First-principles data

Within r2SCAN on HSE06 geometries, Nb_Hf-F_i in baddeleyite-type HfO2 (charge -1, spin 1/2, about C1 symmetry, nucleus: F with 2 Hf at 2.14 to 2.25 Å, 4 O at 2.26 to 2.46 Å and 1 Nb at 2.50 Å, part of the defect, 2.5 Å from the atom with the most spin) is found to have a net spin within the atom's Voronoi cell of 0.011 electrons.
Within DD-PBE0 on HSE06 geometries, Li_Zr in monoclinic ZrO2 (charge -2, spin 1/2, about C1 symmetry, nucleus: Zr with 7 O at 2.03 to 2.25 Å, 2.17 Å from the atom with the most spin) (remark: this charge is never the stable one) is found to have a net spin within the atom's Voronoi cell of -0.013 electrons.
Within PBEsol on HSE06 geometries, Pt_Si-Li_i in c-Si (charge -1, spin 1, about Cs symmetry, nucleus: Pt with 4 Si at 2.32 to 2.35 Å and 1 Li at 2.45 Å, part of the defect and with the most spin) (remark: the ground state is unsure; sensitive to the k-mesh) is found to have a net spin within the atom's Voronoi cell of 0.284 electrons.
Within PBEsol on HSE06 geometries, B_Ge-S_Ge in alpha-Ge (at the measured lattice, charge 0, spin 1/2, about Cs symmetry, nucleus: Ge with 3 Ge at 2.42 to 2.43 Å, with the most spin) is found to have a net spin within the atom's Voronoi cell of 0.286 electrons.
Ni_Ti in anatase TiO2 (charge +1, spin 1/2, about Cs symmetry, nucleus: Ti with 6 O at 1.87 to 2.39 Å, 2.39 Å from the atom with the most spin) was studied in DD-PBE0 on HSE06 geometries (remark: a lower, rearranged state exists), where its net spin within the atom's Voronoi cell equals -0.007 electrons.
La_Al-Cu_i in alpha-Al2O3 in R-3c (charge 0, spin 1/2, about C1 symmetry, nucleus: Cu with 3 O at 1.95 to 2.00 Å and 1 Al at 2.17 Å, part of the defect and with the most spin) was studied in DD-PBE0 on HSE06 geometries (remark: this charge is never the stable one), where its net spin within the atom's Voronoi cell equals 0.277 electrons.
Within PBEsol on HSE06 geometries, Cr on Ga's site in zinc-blende GaAs in F-43m (charge 0, spin 3/2, about C3v symmetry, nucleus: Ga with 4 As at 2.44 to 2.46 Å, 3.97 Å from the atom with the most spin, mean of 3 alike) is found to have a net spin within the atom's Voronoi cell of 0.007 electrons.
Within PBEsol on HSE06 geometries, La_Zr-Ta_Hf in ZrHfO4 in Pc (polar orthorhombic phase, Hf and Zr in alternate (001) planes, charge +1, spin 1/2, about C1 symmetry, nucleus: Hf with 7 O at 2.02 to 2.28 Å, 4.02 Å from the atom with the most spin) (remark: a lower, rearranged state exists) is found to have a net spin within the atom's Voronoi cell of 0.008 electrons.
Ga_Al-Zr_Al in wurtzite AlN in P63mc (charge 0, spin 1/2, about Cs symmetry, nucleus: Al with 4 N at 1.85 to 1.90 Å, 3.21 Å from the atom with the most spin, mean of 2 alike) was studied in HSE06 hybrid DFT, where its net spin within the atom's Voronoi cell equals 0.007 electrons, its integrated s spin density inside the atomic PAW sphere equals 0.002 electrons, its p-orbital spin population in the atom's PAW sphere equals 0.003 electrons and its atomic d spin population ρd (PAW sphere) equals 0.001 electrons.
Within r2SCAN on HSE06 geometries, Pt_i in 4H-SiC (4H polytype, charge -1, spin 1/2, about C1 symmetry, nucleus: Si with 4 C at 1.84 to 1.89 Å, 2.98 Å from the atom with the most spin) is found to have a net spin within the atom's Voronoi cell of 0.014 electrons.
Cr_La in hexagonal La2O3 in P-3m1 (charge +1, spin 1, about C3v symmetry, nucleus: La with 7 O at 2.36 to 2.67 Å, 3.98 Å from the atom with the most spin, mean of 6 alike) was studied in DD-PBE0 on HSE06 geometries, where its net spin within the atom's Voronoi cell equals 0.001 electrons.
Hg on C's site in C in Fd-3m (charge +1, spin 3/2, about Td symmetry, nucleus: C with 3 C at 1.49 Å and 1 Hg at 1.94 Å, with the most spin, mean of 4 alike) was studied in r2SCAN on HSE06 geometries, where its net spin within the atom's Voronoi cell equals 0.415 electrons.
F_O-P_Si in zircon-type ZrSiO4 (charge +1, spin 1/2, about Cs symmetry, nucleus: Si with 4 O at 1.63 to 1.65 Å, 2.72 Å from the atom with the most spin) was studied in DD-PBE0 on HSE06 geometries (remark: this charge is never the stable one), where its net spin within the atom's Voronoi cell equals 0.021 electrons.
Within HSE06 hybrid DFT, Tc_Si in beta-Si3N4 (charge 0, spin 1/2, about Cs symmetry, nucleus: Si with 4 N at 1.71 to 1.75 Å, 3.27 Å from the atom with the most spin, mean of 2 alike) is found to have a net spin within the atom's Voronoi cell of 0.006 electrons, an integrated s spin density inside the atomic PAW sphere of 0.003 electrons, a p-orbital spin population in the atom's PAW sphere of 0.004 electrons and an atomic d spin population ρd (PAW sphere) of 0.001 electrons.
Within HSE06 hybrid DFT, Sc_Si in sinoite (Si2N2O) (charge +1, spin 1, about C1 symmetry, nucleus: Si with 1 O at 1.61 Å and 3 N at 1.71 to 1.75 Å, 1.75 Å from the atom with the most spin) is found to have a net spin within the atom's Voronoi cell of -0.005 electrons, an integrated s spin density inside the atomic PAW sphere of -0.003 electrons, a p-orbital spin population in the atom's PAW sphere of -0.009 electrons and an atomic d spin population ρd (PAW sphere) of 0.002 electrons.
Within r2SCAN on HSE06 geometries, Zr_In-O_i in c-In2O3 (charge 0, spin 1/2, on the In site with 6 O at a mean 2.19 Å, about C1 symmetry, nucleus: O with 3 In at 2.11 to 2.23 Å and 1 Zr at 2.18 Å, 2.49 Å from the atom with the most spin) (remark: this charge is never the stable one) is found to have a net spin within the atom's Voronoi cell of 0.027 electrons.